Simulation summary

amorphous InGaZnO₄ quenched at 270 K/ps, Ga atom (bonded to 4 O at 1.84 to 1.91 Å), quenched, defect-free, sample ID 5 | r2SCAN with semicore states (remark: such values missed their lab check; a learned potential made the glass) | ⁷¹Ga QCC (C_Q) 19.5 MHz
Ga₂O₃ with an amorphous structure, Ga atom (bonded to 4 O; 3.67 Å from the defect) at an O vacancy holding one H (charge -1; as H on metal; the missing O was bonded to 4 Ga; nearest metals Ga at 1.2 Å, Ga at 1.5 Å, Ga at 3.2 Å, Ga at 3.4 Å and Ga at 3.4 Å) | r2SCAN meta-GGA (remark: such values missed their lab check; a learned potential made the glass; metals trap two of the electrons, and in HSE06 such forms are almost never as stable as charge +1) | ⁷¹Ga QCC (C_Q) 15.1 MHz | EFG tensor asymmetry 0.76
amorphous phase of In-Ga-Zn-O with 1:3:2 cation stoichiometry, Ga atom (bonded to 4 O; 3.74 Å from the defect) at an O vacancy holding one H (charge -1; as H on metal; the missing O was bonded to 1 In, 1 Ga and 2 Zn; nearest metals Zn at 1.4 Å, Ga at 1.6 Å, Zn at 2.3 Å, In at 2.4 Å and Ga at 3.4 Å) | LAK on r2SCAN geometries (remark: such values missed their lab check; a learned potential made the glass; it may ionize in a larger cell; metals trap two of the electrons, and in HSE06 such forms are almost never as stable as charge +1) | ⁷¹Ga QCC (C_Q) -10.8 MHz